Simulation summary

* CoRu3Si4(211) slab (Im-3m, #229): DFT-r2SCAN surface energy 1.5 J/m2
* BHf5Si3(10-10) slab (P6_3/mcm, #193): DFT-r2SCAN surface energy 1.9 J/m2
* Ge16MgNaRb13(210) slab (P2_1/c, #14): DFT-r2SCAN (remark: may be polar) surface energy 0.3 J/m2
* NiPtW(120) slab (Ama2, #40), NM calculation: DFT-r2SCAN surface energy 2.6 J/m2
* F27H24Mg8N6RuTl3(01-12) slab (R-3, #148): DFT-r2SCAN (remark: perhaps lowered by a distortion) surface energy 0.8 J/m2
* Nb2VS4 (P21/m), (20-1) surface: DFT-r2SCAN surface energy 0.7 J/m2
* Hf10AuC8S3 (C2/m), (001) surface: DFT-r2SCAN surface energy 0.2 J/m2
* MoSi2(100) slab (Pnma, #62): DFT-r2SCAN surface energy 2.5 J/m2
* BeI4Pd(110) slab (Ibam, #72): DFT-r2SCAN surface energy 0.0 J/m2
* Ga23Si2As12P11 (Cm), (310) surface: DFT-r2SCAN surface energy 0.8 J/m2
* GeOs5TaTi3(011) slab (P2_1/m, #11): DFT-r2SCAN surface energy 2.8 J/m2
* AlFeLi2O4(100) slab (Pc, #7): r2SCAN+U (remark: may be polar) surface energy 1.6 J/m2